Computed values

[ωB97M-V//ωB97X-D3(BJ)] gas-phase dissociative electron attachment e⁻ + HNsBu2 → NsBu2⁻ + H, parent molecule: di-sec-butylamine (remark: not checked against measurements): thermodynamic threshold (T = 0 K) = 3.09 eV
[r2SCAN+rVV10] freestanding (-111)-oriented monoclinic ZrO2 (P21/c) thin film with a thickness of 2 cation layers, before adsorption (remark: not checked against measurements; the k-mesh can miss a band edge): χ (bulk CBM, two-surface average) = 2.82 eV
[rev-vdW-DF2] reaction of adsorbed H2O with adsorbed I to form adsorbed HI and adsorbed OH on the Al-terminated (110) facet of Al3Ti (remark: this method missed its lab check; a lower minimum lies just before the saddle): ΔE‡ from the separately adsorbed reactants = 0.61 eV
[ωB97X-D3(BJ)] vapor-phase reaction between Ni(dmap)2 and a free H atom that yields Ni(CH3N(CH3)CHCH(CH3)O)(dmap) and H2, dmap: 1-dimethylamino-2-propoxide (remark: spin-contaminated): activation entropy at 298 K and 1 bar relative to the separated reactants on the doublet surface = -87.8 J/(mol K), ΔZPVE from the separated reactants to the doublet TS = -6.5 kJ/mol